| crystal | symmetry | system | functional | bulk elastic modulus [GPa] |
|---|---|---|---|---|
| Hf2WSi3C6 | P3m1 | - | PET-OMat-S (machine-learned potential) | 180 |
| Sr2Hg2InGa5 | C2 | - | PET-OMat-S (machine-learned potential) | 39 |
| triclinic Ge2 Hf1 O8 Si1 | P1̄, no. 2 | P-1 order with 50% unlike pairs | MACE-MPA-0 (machine-learned potential) | 217 |
| monoclinic C5 Pb1 Si4 | Cm, no. 8 | - | GFN1-xTB (tight binding) | 183 |
| orthorhombic Co2 Ir1 Ni1 Si4 | Pmmm, no. 47 | - | PET-OMat-S (machine-learned potential) | 206 |
| monoclinic Nb₆C₅ | - | - | r2SCAN | 248 |
| orthorhombic In3 Ir1 Sc1 Sn2 Y2 | Amm2, no. 38 | - | PBEsol | 82 |
| rhombohedral Bi1 Cs1 Hg1 Na1 | R3m, no. 160 | - | PET-OMat-S (machine-learned potential) | 7 |
| hexagonal Hf2 N6 V3 Zr1 | P6̄2m, no. 189 | - | PET-OMat-S (machine-learned potential) | 280 |
| hexagonal Al1 C2 O1 Ti4 | P6̄m2, no. 187 | - | r2SCAN | 182 |
| trigonal Al4 As1 Ga2 P5 | P3m1, no. 156 | - | PBEsol | 84 |
| D022 ZrAl₃ | I4/mmm, no. 139 | - | PBEsol | 108 |